| crystal | space group | system | theory | result | observed |
|---|---|---|---|---|---|
| C4F6 | R-3m, rhombohedral | - | TASK | computed minimum vertical band gap 7.144 eV | - |
| CdHg2ZnS4 (cadmium mercury zinc sulfide) | Fmm2, orthorhombic | - | HSE | computed band gap 1.40 eV | - |
| Co2Ir2NiAg intermetallic | Amm2, orthorhombic | ↑↑ spin arrangement | DFT-LDA | largest on-site spin moment 1.545 μB | - |
| CoAg5 intermetallic | P4/mmm, tetragonal | - | PBEsol+DMFT | computed band gap 0.00 eV | - |
| K2InGaSb2 | Cm | - | r²SCAN | volume 34.5 Å3/atom | - |
| Co2NiAg intermetallic | P2_1/m, monoclinic | - | HSE12s | computed band gap 0.00 eV | - |
| C12H12N2Te2 | P-1, triclinic | - | r2SCAN+D3(BJ) | m_e* 1.24 m0 | - |
| RbPbCl3 (rubidium lead chloride) | R-3c, rhombohedral | at the lattice parameters of RbPbBr3 | DFT-LDA | harmonic average of the effective mass of holes over crystal directions 0.329 m0 | - |
| Sr3Pd3Ga2Sn intermetallic | Cm, monoclinic | - | r²SCAN | volume 23.4 Å3/atom | - |
| CsRbPdC2 | P3m1 | - | MACE-MPA-0 (machine-learned potential) | elastic modulus C44 2.78 GPa; ν_VRH 0.338 | - |
| Kr | P6_3/mmc, hexagonal | P = 0.5 GPa | TASK | computed band gap 11.45 eV | Kr (solid, Fm-3m) at ambient pressure: band gap = 11.7 eV (from Wannier series limit, n=2 and 3 lines, optical exciton series) |
| Ta6FeAl2 intermetallic | P-62m, hexagonal | - | MACE-MPA-0 (machine-learned potential) | elastic modulus C44 78.07 GPa; ν_VRH 0.341; polycrystalline longitudinal sound velocity 4.462 km s⁻¹; speed of sound (shear waves, polycrystal) 2.191 km s⁻¹; Debye temperature from elastic wave velocities 287.4 K | - |